| Compound | Case | Theory | Remark | Result |
|---|---|---|---|---|
| gas-phase dissociative electron attachment e⁻ + SeH(SMe) → SeH⁻ + SMe | - | ωB97M-V//ωB97X-D3(BJ) | not checked against measurements | thermodynamic threshold (T = 0 K) 0.22 eV |
| low-density a-InGaZnO4 model with ρ = 5.24 g·cm⁻³ | O atom (bonded to 2 In and 1 Ga at 1.89 to 2.10 Å), quenched, defect-free, sample ID 3 | r2SCAN meta-GGA | such values missed their lab check; a learned potential made the glass | oxygen-17 quadrupolar coupling C_Q 5.40 MHz; quadrupole asymmetry parameter η 0.52 |
| Si(100)-(2×1), with one Br on each dimer atom | etch step (*Si)2(*SiBr)SiBr + HBr(g) → (*Si)2SiBr2 + *SiHBr (HBr breaking the Si-Si dimer bond), 1.18 nm² cell | transition-state theory on ωB97M-V//r2SCAN+rVV10 | r2SCAN+rVV10 missed its lab check on barriers | log10 of the reaction rate per free site (s⁻¹) from the gas at 1 Torr and 25 °C -30.9; log10 of the reaction rate per free site (s⁻¹) from the gas at 1 Torr and 250 °C -16.6; log10 of the reaction rate per free site (s⁻¹) from the gas at 1 Torr and 600 °C -8.8; log10 of the rate constant (s⁻¹) from the adsorbed state at 25 °C -25.1; log10 of the rate constant (s⁻¹) from the adsorbed state at 250 °C -9.6 |
| hydroxylated α-cristobalite SiO2(101) (single silanols, 4.9 OH/nm²) | band of the rock of CH3 bonded to Ga (3 modes per cell) at the reacting site after the step O-H* + GaMe3 → O-GaMe2* + CH4, supercell cross-section 1.6 nm² | rev-vdW-DF2 | such values missed their lab check in r2SCAN+rVV10; the product may have lower forms | intensity-weighted band center in the harmonic approximation 738 1/cm |